{"compound": "polar orthorhombic (Pca21) HfO2 with Eu on 6.25% of the cation sites and compensating vacancies on 1.56% of the O sites", "system": "stress-free, one quasi-random Hf30Eu2O63 cell, uniform polarization reversal with the polar and spacer layers swapping roles", "method": "r²SCAN+rVV10", "remark": "this method missed its lab check; another path to the same state is lower; real films switch at far lower fields", "forward intrinsic coercive field (maximum-slope estimate from the switching path) [MV/cm]": 16.4, "homogeneous-switching coercive field from the path's steepest slope, backward [MV/cm]": 13.4}
{"compound": "WCl₅ adsorbed on the bare (110) facet of Ta", "system": "molecular adsorption, coverage 0.81 nm⁻²", "method": "rev-vdW-DF2", "remark": "the same calculation in r2SCAN+rVV10 missed its lab check; at best metastable, as a reacted form is lower in r2SCAN+rVV10", "ΔE_ads (negative means binding) [eV]": -6.95}
{"compound": "bixbyite In2O3", "space_group": "Ia-3", "system": "Hf on In's site next to Mg on In's site, in its lowest form at each charge", "method": "HSEsol", "remark": "not checked against measurements", "trap level Et − Ev (+/0) [eV]": 0.32, "linear pressure coefficient of ε(+1/0) − E_VBM [meV/GPa]": -7, "∂(E_CBM − ε(+1/0))/∂P [meV/GPa]": 42}
{"compound": "amorphous Al₂O₃ surface with F at an areal density of 7.2 atoms/nm²", "system": "C atom (bonded to 2 F and C; C-F 1.30 Å, C-C 1.33 Å) of intact adsorbed hexafluorobutadiene, adsorption density 0.90 nm⁻²", "method": "PBEsol ΔSCF on r²SCAN+rVV10 geometries", "remark": "not checked against measurements; one small patch, and a learned potential made the glass; the surface is metastable, as it has a lower form", "C 1s core-level shift (CLS) from the line of C with bonds to 2 F and to C in gas-phase C₄F₆ [eV]": 0.68}
{"compound": "initially bare Cu(110), then modified (added Br: 1.4 per nm²)", "system": "recoil ejection of Br from the surface, kick along the outward normal to the Br atom, which has 2 Br-Cu bonds to the surface and is outermost, 0.72 nm² cell at 0 K", "method": "r²SCAN+rVV10 on r²SCAN geometries", "remark": "the same calculation in r2SCAN missed its lab check on differences between elements' cohesive energies", "rigid dissociation energy for loss of neutral Br (no atoms relaxed) [eV]": 3.60}
{"compound": "4H-SiC", "system": "Ge–F complex (GeSi–FC), 4H polytype, charge +1, on the C site with 4 Si at 1.89 Å and the Si site with 4 C at 1.89 to 1.90 Å, atom: C with 3 Si at 1.88 to 1.91 Å and 1 Ge at 2.05 Å, 2.0 Å from the defect", "method": "r2SCAN meta-GGA", "C Bader charge q (ground state) [e]": -2.42, "change in C Bader charge relative to the perfect crystal [e]": 0.35}
{"compound": "Ruddlesden-Popper Sr4Ti3O10 with 2 Hf for Ti in 2 formula units", "system": "lowest arrangement found, stress-free, space group P21/c", "method": "r²SCAN+rVV10", "remark": "not checked against measurements; the Ruddlesden-Popper cell can't hold tilts that may lower it; its symmetry isn't settled", "normalised weight w_O at the valence band edge": 0.93, "normalised weight w_Hf at the valence band edge": 0.05, "relative contribution of Ti orbitals to the CB edge": 0.95}
{"compound": "amorphous In-Ga-Zn-O (In:Ga:Zn = 3:2:1)", "system": "H atom (neighbours Ga at 1.57 Å (which has 3 O), Zn at 1.95 Å (4 O); nearest O at 2.36 and 2.57 Å) at an O vacancy with one H 3.3 Å away (charge 0; as H on metal; the missing O was bonded to 1 Ga and 3 Zn; the metals nearest to the vacant site are Ga at 1.7 Å, In at 1.9 Å, Zn at 2.2 Å, Ga at 3.3 Å and In at 3.8 Å)", "method": "LAK on r²SCAN geometries", "remark": "not checked against measurements; a learned potential made the glass; this form is never the stable one in HSE06", "isotropic ¹H HFCC [MHz]": 5.8, "¹H hyperfine interaction along the principal axis of weakest coupling [MHz]": 4.5, "¹H hyperfine coupling tensor principal component (intermediate in magnitude) [MHz]": 4.8, "largest-magnitude eigenvalue of the ¹H hyperfine matrix [MHz]": 8.3}